Within PBE0-D3(BJ)//ωB97X-D3(BJ), the gas-phase ion-pair formation e⁻ + Pd(OH)(hfac) → Pd(OH)⁺ + hfac⁻ + e⁻ (hfac: hexafluoroacetylacetonato) (remark: not checked against measurements) is found to have a thermochemical threshold energy at 0 K of 7.87 eV.
The reaction O-In(NMe2)2* + H2O → O-In(NMe2)(OH)* + HNMe2 (co-reactant's ligand exchange; following O-H* + In(NMe2)3 → O-In(NMe2)2* + HNMe2; the grafted In is bonded to one O and one OH of the surface) on hydroxylated rutile SnO₂(110) at terminal and bridging OH coverages of 4.7 and 4.7 per nm² (1.29 nm² slab cell) was studied in r²SCAN+rVV10 (remark: not checked against measurements; sensitive to the slab's thickness; the starting fragment isn't quite the equation's), where its adsorption energy before reaction (negative if bound) equals -1.01 eV, its reaction energy (from the separated reactants to the separated products) equals -0.24 eV, its reaction energy (from the separated reactants to the separated products, at the best site found) equals -0.49 eV, its reaction energy (from the separated reactants to the adsorbed products, before desorption) equals -1.14 eV and its desorption energy of the gaseous product equals 0.90 eV.
ZrO₂ (P2₁/c) (baddeleyite-type, a < b < c setting, β = 99°, relaxed (pure) shear on the (110)[001] slip system) was studied in r2SCAN, where its strain energy (at 13.1% shear strain) equals 49.0 meV/atom.
the transition state of the gas-phase ligand exchange MoH2(EtCp)2 + AlH3 → MoH3(EtCp) + AlH2(EtCp) (on the S = 1 surface) was studied in ωB97X-D3(BJ), where its magnitude of the imaginary frequency equals 138 cm-1, its Mo-Al distance (additional bond between the two reactants) equals 2.70 Å, its Mo-Al Mayer bond order (additional bond between the two reactants) equals 0.48, its H-Al distance (additional bond between the two reactants) equals 1.77 Å, its H-Al Mayer bond order (additional bond between the two reactants) equals 0.44 and its total Hirshfeld charge on the first reactant's atoms equals 0.13 e.
Within binary-encounter-Bethe (BEB) theory on G0W0 levels//ωB97X-D3(BJ), gaseous AuMe(PH3) (name: methyl(phosphine)gold) (remark: not checked against measurements) is found to have a peak total electron-impact ionization cross section of 15.7 Å² and an electron energy at the peak of the ionization cross section of 68 eV.
Within rev-vdW-DF2//r²SCAN+rVV10, the reaction F(g) → F(surface) on initially bare Rh(100), after adsorbing 27.9 F per nm² (1.15 nm² cell) (remark: r2SCAN+rVV10 missed its lab check; a rebuilt layer, which a real surface needn't reach; its electronic state is in doubt; r2SCAN+rVV10's magnetism here may be an artefact) is found to have a mean reaction energy (from zero up to this coverage) of -3.32 eV.
A niobium atom occupying an aluminum lattice site (Nb_Al) in ordered AlSb₀.₁₂₅As₀.₈₇₅ (F4̄3m) (ordered-alloy host, Wyckoff position 16e, coordinated by 4 As atoms (mean bond length 2.48 Å)) was studied in r²SCAN with HSE06 band edges, where its lowest stable charge equals 0.00 e.
Within HSE06, the gallium-carbon pair (Ga_Al–C_N) in wurtzite AlN (P6₃mc) (charge +1, spin 1, about C1 symmetry, nucleus: Al with 3 N at 1.85 to 1.89 Å and 1 C at 1.98 Å, 1.98 Å from the atom with the most spin) is found to have a quadrupole coupling eQVzz/h of ²⁷Al of -4.35 MHz, a field-gradient asymmetry η of 0.83, a net spin on the atom (in its Voronoi cell) of 0.015 electrons, a net s spin on the atom (in its PAW sphere) of -0.004 electrons and a net d spin on the atom (in its PAW sphere) of 0.009 electrons.
Argon interstitial migration in anatase TiO₂ (path: the lowest for long-range travel, charge 0) was studied in r2SCAN (remark: a rival form or path lies close; it may have changed its form; not checked against measurements), where its migration barrier at a hydrostatic volume change of +1.5% equals 0.502 eV and its migration barrier at +2% biaxial strain in the (001) plane equals 0.621 eV.
Within DD-PBE0 on HSE06 geometries, the niobium-lutetium pair (Nb_Hf–Lu_Hf) in m-HfO₂ (charge -1, spin 1/2, about C1 symmetry, nucleus: Hf with 7 O at 2.06 to 2.25 Å, 3.44 Å from the atom with the most spin) is found to have a net spin on the atom (in its Voronoi cell) of 0.004 electrons.
Within PBEsol, the band of the O-H stretch of weakly hydrogen-bonded OH bonded to Hf and Si (one mode per cell) at the reacting site after the step O-H* + O-Hf(OMe)3* → (O)2Hf(OMe)2* + MeOH (earlier: Hf(OMe)4 monomer binds at O-H and loses OMe as MeOH) on amorphous SiO₂ with 4.1 OH/nm² (lateral cell size 1.5 nm²) (remark: such values missed their lab check in r2SCAN+rVV10; one small patch, and a learned potential made the glass; the product may have lower forms) is found to have a harmonic wavenumber of 3553 cm-1.
Within HSE06 ΔSCF on r²SCAN+rVV10 geometries, a C atom (bonded to H and 2 C; C-C 1.38 to 1.43 Å) of intact adsorbed Pt(MeCp)Me3 on clean (110) surface of GaAs (θ = 0.74 nm⁻²) (remark: its lab check passed, but had no case like this; partly dissociated, with a bond stretched by over 18%) is found to have a core-level C 1s binding energy (from the vacuum level of the adsorbate-free surface, calibrated to one measured line) of 289.12 eV.